| compound | system | theory | remark | mean ICOHP of the intact back bonds to Cu before the modification (surface Cu bonded to 1 Br of the added atoms) [eV] | mean ICOHP of the intact back bonds to Cu after the modification (surface Cu bonded to 1 Br of the added atoms) [eV] |
|---|---|---|---|---|---|
| Cu(111) surface carrying 13.7 adsorbed bromine atoms per nm², with no termination before adsorption | 0.66 nm² cell | r²SCAN+rVV10 | a rebuilt layer, which a real surface needn't reach; from a provisional projection | -0.84 | -0.84 |